According to r²SCAN+rVV10, the etch step (*O)SiCl3 + HCl(g) → *OH + SiCl4(g) (HCl breaking the last Si-O back bond; once the site has reacted with 2 HCl) on α-cristobalite SiO2(101) with 4.9 single silanols per nm² (1.63 nm² cell) has a final-state length of the newly formed O–H bond of 0.97 Å.